Calculated properties

Formula & Space group & Case & Method & Remark & Shortest interatomic distance [Å] \\
\hline
Sc₃PdGe₃ & C2/m & - & DFT-r2SCAN & - & 2.449 \\
Mo₂Ge₃ & C2/m & - & DFT-r2SCAN & - & 2.448 \\
AgH₃NBr & P2₁/m & - & DFT-HSE06 & - & 1.017 \\
MgSnFeF₆ & C2 & - & DFT-HSE06 & - & 1.970 \\
CdSnZnO3 & P21/m & - & DFT-HSE06 & - & 1.973 \\
BaInTaO₅ & C2/c & - & DFT-HSE06 & - & 1.978 \\
InGa2AlO6 & C2/c & - & DFT-HSE06 & - & 1.817 \\
Ca₈Mg₂Rh & C2/m & - & DFT-r2SCAN & - & 2.788 \\
β-nickel(II) pyrophosphate & - & - & DFT-HSE06 & not the ground state & 1.521 \\
Sc2RuGeSi & C2/m & - & DFT-r2SCAN & - & 2.334 \\
Ca₃Ni₂Ga₃ & C2/m & - & DFT-r2SCAN & - & 2.352 \\
EuPtGe(001) slab & P2₁3 & d_slab = 9.7 Å & DFT-PBEsol & - & 2.381 \\
Sc2In2GaN5 & C2/m & - & DFT-r2SCAN & - & 2.179 \\
HfPdSi & P2₁/m & - & DFT-r2SCAN & - & 2.450 \\
TlInF3 & C2/m & - & DFT-r2SCAN & - & 2.109 \\
ordered Tl₂S₀.₅Se₀.₅ & C2/m & - & DFT-r2SCAN & - & 2.932 \\
La2RhGa & P21/m & - & DFT-r2SCAN & - & 2.724 \\
strontium mononitride (SrN) & C2/m & - & DFT-r2SCAN & - & 1.210 \\
scandium aluminate (ScAlO₃) & P2₁/m & - & DFT-HSE06 & - & 1.753 \\
Cu2ZrTe3 & C2/m & - & DFT-r2SCAN & - & 2.578 \\
In₂S₂Se & C2/c & - & DFT-HSE06 & - & 2.563 \\
Pd2AuAg2In2 & C2/m & - & DFT-r2SCAN & - & 2.736 \\
Ag₆Al & C2/m & - & DFT-r2SCAN & - & 2.826 \\
Zr2CoGa & P21/m & - & DFT-r2SCAN & - & 2.560 \\